Simulation summary

| compound | symmetry | case | functional | remark | result | experiment |
|---|---|---|---|---|---|---|
| AuCu3-type YIn3 | Pm-3m | - | PBE | - | ν (Hill average) 0.298; longitudinal sound speed in the polycrystalline material 3.495 km/s; isotropic aggregate VS 1.873 km/s; Debye temperature derived from elastic moduli 212.4 K | - |
| ordered In0.25Ga0.75P | R3m, #160 | - | LDA | - | theoretical minimum vertical band gap 0.621 eV | - |
| GaS | R-3m, #166 | - | r²SCAN | doubtful: it includes the strain energy of another functional's geometry | relative total energy (P63/mmc phase taken as zero) 4.72 meV/atom | - |
| zinc-blende AlN | - | at 3 gigapascals | B3LYP | - | theoretical Eg 5.3 eV | AlN (zincblende, F-43m) at ambient pressure: band gap 5.4 eV (0 K) |
| Ge3Sn | R3m | - | PBE | - | enthalpy of formation 0.0 eV per atom | - |
| V2YCsO6 | P4/mmm, #123 | - | PET-OMat-S (machine-learned potential) | - | GH 78.75 GPa; Young's modulus (Voigt–Reuss–Hill average) 203.2 GPa; stiffness matrix element C11 231.9 GPa; stiffness matrix element C12 128.8 GPa; stiffness matrix element C13 94.26 GPa; stiffness matrix element C33 367.3 GPa | - |
| cubic Ti2C | - | under biaxial strain of +3% in the (001) plane | GFN1-xTB (tight binding) | - | energy difference ΔE with respect to the unstrained lattice 19.05 meV/atom; average in-plane stress (tensile positive) 7.040 GPa | - |
| AlB3N2P2 | P3m1 | - | r2SCAN+rVV10 | - | electron band mass 0.34 m_0 | - |